Simulation summary

r²SCAN-D4/SMD//B3LYP-D4 run on Si–O bond rupture in the Si(NH2)3-OSiH3 cluster model of silicon oxynitride on acid hydrolysis by H3O⁺ in aqueous medium, 3 further explicit waters, etchant at 1 mol/L, associative path (remark: this method missed its lab check; the change with temperature is unreliable; probably overstates the barrier, as another protonated group would leave first) finished: log10(k_Eyring/s⁻¹) per bond at 80 °C with 1 mol/L etchant = -2.4, log10(k_Eyring/s⁻¹) per bond at 160 °C with 1 mol/L etchant = 0.2
r²SCAN-D4/SMD//B3LYP-D4 run on breaking of the Zr-O bond in a cluster model of ZrO2, Zr(OH)3-OZr(OH)3, on reaction with H2PO4⁻ in the aqueous phase, 3 further explicit waters, etchant at 1 mol/L, a path on which the metal first binds the new group (remark: this method missed its lab check; the change with temperature is unreliable; the metal has fewer neighbors than in many solids, so may react far more easily than its film; the metal may hold too few waters; ωB97M-V's barriers on metals are below measured ones; forms with a further bridge, which can be much lower, were left out) finished: log10(k_Eyring/s⁻¹) per bond at 80 °C with 1 mol/L etchant = 6.3, log10(k_Eyring/s⁻¹) per bond at 160 °C with 1 mol/L etchant = 7.4
LC-ωPBE-D3(BJ)/SMD//B3LYP-D4 run on the aqueous cleavage of the P-O bond of [P(O)(OH)2-OP(O)2(OH)]⁻ by water, 3 further explicit waters, in pure water, direct path with no adduct (remark: this method missed its lab check; the change with temperature is unreliable) finished: lg(k/s⁻¹) per bond from Eyring theory in pure H2O at 80 °C = -6.1, lg(k/s⁻¹) per bond from Eyring theory in pure H2O at 160 °C = -2.9
r²SCAN-D4/SMD//B3LYP-D4 run on breaking of the Ge-Si bond in a cluster model of SiGe, GeH(GeH3)2-SiH3, on reaction with OH⁻ in the aqueous phase, 3 further explicit waters, etchant at 1 mol/L, direct path with no adduct (remark: this method missed its lab check; the change with temperature is unreliable; ωB97M-V's barriers for Ge and SiGe are far above those from measured etch rates) finished: log10(k_Eyring/s⁻¹) per bond at 80 °C with 1 mol/L etchant = -7.2
r²SCAN-D4/SMD//B3LYP-D4 run on Si-O scission by H2PO4⁻(aq) in Si(CH3)3-OSi(OH)3 (silylated oxide/low-k cluster model), 3 further explicit waters, etchant at 1 mol/L, direct path with no adduct (remark: this method missed its lab check; the change with temperature is unreliable) finished: log10(k_Eyring/s⁻¹) per bond at 80 °C with 1 mol/L etchant = -5.8, log10(k_Eyring/s⁻¹) per bond at 160 °C with 1 mol/L etchant = -4.2
PBE0-D3(BJ)/SMD//B3LYP-D4 run on the aqueous oxidation of the Si-H bond of SiH(SiH3)2-H (a cluster model of silicon) by H2O2 with F⁻, 3 further explicit waters, etchant at 1 mol/L, its parts already together, multistep oxidation (remark: this method missed its lab check; the change with temperature is unreliable) finished: common logarithm of the transition-state theory (TST) rate per bond per second with 1 molar pre-associated etchant at 80 °C = -4.5
PBE0-D3(BJ)/SMD//B3LYP-D4 run on the aqueous cleavage of the In-N bond of In(OH)F(H2O)-NHIn(OH)2(H2O) (a cluster model of InN) by HF with H3O⁺, 3 further explicit waters, etchant at 1 mol/L, its parts already together, a path on which the metal first binds the new group (remark: this method missed its lab check; the change with temperature is unreliable; the metal has fewer neighbors than in many solids, so may react far more easily than its film; the metal may hold too few waters; ωB97M-V's barriers on metals are below measured ones; forms with a further bridge, which can be much lower, were left out) finished: common logarithm of the transition-state theory (TST) rate per bond per second with 1 molar pre-associated etchant at 80 °C = 1.4
PBE0-D3(BJ)/SMD//B3LYP-D4 run on aqueous cleavage of the Si-N bond of Si(OPO(OH)2)(OH)2-NHSiH3 (a cluster model of nitride in phosphoric acid) by F⁻, 3 further explicit waters, etchant at 1 mol/L, associative path (remark: this method missed its lab check; the change with temperature is unreliable; ωB97M-V's Si-N barriers are far below those from measured etch rates) finished: log10(k_Eyring/s⁻¹) per bond at 80 °C with 1 mol/L etchant = 7.4
DLPNO-CCSD(T)/CBS//B3LYP-D4 plus ωB97M-V/SMD solvation run on aqueous cleavage of the Si-Si bond of Si(SiH3)(CH3)(OH)-SiH3 (a cluster model of silicon with carbon) by HF, 3 further explicit waters, etchant at 1 mol/L, associative path (remark: this method missed its lab check; the change with temperature is unreliable) finished: log10(k_Eyring/s⁻¹) per bond at 80 °C with 1 mol/L etchant = -2.8
LC-ωPBE-D3(BJ)/SMD//B3LYP-D4 run on aqueous-phase reaction of HF with Ge(GeH3)3–OH (germanium cluster model) that breaks the Ge–O bond, 3 further explicit waters, etchant at 1 mol/L, direct path with no adduct (remark: this method missed its lab check; the change with temperature is unreliable) finished: log10(k_Eyring/s⁻¹) per bond at 80 °C with 1 mol/L etchant = 0.2
PBE0-D3(BJ)/SMD//B3LYP-D4 run on the aqueous cleavage of the Si-O bond of Si(OH)3-OPO(OH)2 (a cluster model of phosphosilicate glass) by water (helped by H3PO4), 3 further explicit waters, etchant at 1 mol/L, associative path (remark: this method missed its lab check; the change with temperature is unreliable) finished: log10(k_Eyring/s⁻¹) per bond at 80 °C with 1 mol/L etchant = 4.9, log10(k_Eyring/s⁻¹) per bond at 160 °C with 1 mol/L etchant = 5.7
LC-ωPBE-D3(BJ)/SMD//B3LYP-D4 run on aqueous cleavage of the Zn-O bond of Zn(OH)(H2O)2-OIn(OH)2(H2O) (a cluster model of an oxide of In, Ga, Zn or Sn, such as IGZO or ITO) by HF with H3O⁺, 3 further explicit waters, etchant at 1 mol/L, its parts already together, a path on which the metal first binds the new group (remark: this method missed its lab check; the change with temperature is unreliable; the metal has fewer neighbors than in many solids, so may react far more easily than its film; the metal may hold too few waters; ωB97M-V's barriers on metals are below measured ones; forms with a further bridge, which can be much lower, were left out) finished: common logarithm of the transition-state theory (TST) rate per bond per second with 1 molar pre-associated etchant at 80 °C = 6.5
PBE0-D3(BJ)/SMD//B3LYP-D4 run on wet-etch reaction in which aqueous HF cleaves the P-O bond of PO(OH)2-OSi(OH)3 (a molecular model of phosphosilicate glass), 3 further explicit waters, etchant at 1 mol/L, associative path (remark: this method missed its lab check; the change with temperature is unreliable) finished: log10(k_Eyring/s⁻¹) per bond at 80 °C with 1 mol/L etchant = -3.9
ωB97M-V/C-PCM//B3LYP-D4 run on the aqueous cleavage of the Si-O bond of Si(OH)3-OB(OH)3⁻ (a cluster model of borosilicate glass) by water (helped by H3PO4), 3 further explicit waters, etchant at 1 mol/L, associative path (remark: this method missed its lab check; the change with temperature is unreliable) finished: log10(k_Eyring/s⁻¹) per bond at 80 °C with 1 mol/L etchant = -0.2, log10(k_Eyring/s⁻¹) per bond at 160 °C with 1 mol/L etchant = 2.0
ωB97M-V/C-PCM//B3LYP-D4 run on Cl⁻-induced Al–O bond scission in the Al2O3 model cluster Al(OH)2(H2O)-OAl(OH)2(H2O) in water, 3 further explicit waters, etchant at 1 mol/L, a path on which the metal first binds the new group (remark: this method missed its lab check; the change with temperature is unreliable; the metal has fewer neighbors than in many solids, so may react far more easily than its film; the metal may hold too few waters; ωB97M-V's barriers on metals are below measured ones; forms with a further bridge, which can be much lower, were left out) finished: log10(k_Eyring/s⁻¹) per bond at 80 °C with 1 mol/L etchant = 7.3
LC-ωPBE-D3(BJ)/SMD//B3LYP-D4 run on H3O⁺-mediated In–O bond hydrolysis in In(OH)2(H2O)–OIn(OH)2(H2O) (In2O3 cluster model) in aqueous solution, 3 further explicit waters, etchant at 1 mol/L, hydrolysis (remark: this method missed its lab check; the change with temperature is unreliable; the metal has fewer neighbors than in many solids, so may react far more easily than its film; the metal may hold too few waters; ωB97M-V's barriers on metals are below measured ones; forms with a further bridge, which can be much lower, were left out) finished: log10(k_Eyring/s⁻¹) per bond at 80 °C with 1 mol/L etchant = 5.5, log10(k_Eyring/s⁻¹) per bond at 160 °C with 1 mol/L etchant = 6.8
r²SCAN-D4/SMD//B3LYP-D4 run on the aqueous oxidation of the Ge-H bond of GeH(GeH3)2-H (a cluster model of germanium) by H2O2 with HCl, 3 further explicit waters, etchant at 1 mol/L, its parts already together, one-step oxidation (remark: this method missed its lab check; the change with temperature is unreliable; B3LYP-D4 and ωB97M-V disagree, so the saddle may be misplaced; ωB97M-V's barriers for Ge and SiGe are far above those from measured etch rates) finished: common logarithm of the transition-state theory (TST) rate per bond per second with 1 molar pre-associated etchant at 80 °C = 0.5
ωB97M-V/C-PCM//B3LYP-D4 run on the aqueous cleavage of the Si-N bond of Si(OSiH3)3-NHSiH3 (a cluster model of silicon oxynitride) by water (helped by H3PO4), 3 further explicit waters, etchant at 1 mol/L, associative path (remark: this method missed its lab check; the change with temperature is unreliable; ωB97M-V's Si-N barriers are far below those from measured etch rates) finished: log10(k_Eyring/s⁻¹) per bond at 80 °C with 1 mol/L etchant = 1.1, log10(k_Eyring/s⁻¹) per bond at 160 °C with 1 mol/L etchant = 1.3
LC-ωPBE-D3(BJ)/SMD//B3LYP-D4 run on aqueous oxidation of the Si-Si bond of SiH3-SiH3 (a cluster model of silicon) by peracetic acid, 3 further explicit waters, etchant at 1 mol/L, one-step oxidation (remark: this method missed its lab check; the change with temperature is unreliable) finished: log10(k_Eyring/s⁻¹) per bond at 80 °C with 1 mol/L etchant = -8.6
r²SCAN-D4/SMD//B3LYP-D4 run on the aqueous cleavage of the Si-Si bond of SiF-Si across the dimer of a nine-atom cage cut from Si(100) and capped with H (a cluster model of silicon) by F⁻, 3 further explicit waters, etchant at 1 mol/L, associative path (remark: this method missed its lab check; the change with temperature is unreliable) finished: log10(k_Eyring/s⁻¹) per bond at 80 °C with 1 mol/L etchant = 6.4
PBE0-D3(BJ)/SMD//B3LYP-D4 run on aqueous cleavage of the Si-Si bond of Si(OH)3-SiH2BH3⁻ (a cluster model of boron-doped silicon) by F⁻, 3 further explicit waters, etchant at 1 mol/L, associative path (remark: this method missed its lab check; the change with temperature is unreliable; continuum solvation is poor at so high a charge) finished: log10(k_Eyring/s⁻¹) per bond at 80 °C with 1 mol/L etchant = -5.6
PBE0-D3(BJ)/SMD//B3LYP-D4 run on hydrolytic cleavage of the germanium–silicon bond of the SiGe model compound Ge(OH)3-SiH3 by H2O in an aqueous medium, 3 further explicit waters, in pure water, associative path (remark: this method missed its lab check; the change with temperature is unreliable; ωB97M-V's barriers for Ge and SiGe are far above those from measured etch rates) finished: lg(k/s⁻¹) per bond from Eyring theory in pure H2O at 80 °C = -12.6, lg(k/s⁻¹) per bond from Eyring theory in pure H2O at 160 °C = -9.5
r²SCAN-D4/SMD//B3LYP-D4 run on breaking of the boron–oxygen bond of B(OH)F–OSi(OH)3, a molecular model of borosilicate glass, by the F⁻ anion in water, 3 further explicit waters, etchant at 1 mol/L, associative path (remark: this method missed its lab check; the change with temperature is unreliable; rough, as its top isn't a saddle) finished: log10(k_Eyring/s⁻¹) per bond at 80 °C with 1 mol/L etchant = -0.4
ωB97M-V/C-PCM//B3LYP-D4 run on reaction of H2PO4⁻(aq) with the low-k SiOCH model cluster Si(CH3)(OH)2-OSiH3 that cleaves the Si–O bond, 3 further explicit waters, etchant at 1 mol/L, associative path (remark: this method missed its lab check; the change with temperature is unreliable) finished: log10(k_Eyring/s⁻¹) per bond at 80 °C with 1 mol/L etchant = 1.5, log10(k_Eyring/s⁻¹) per bond at 160 °C with 1 mol/L etchant = 1.9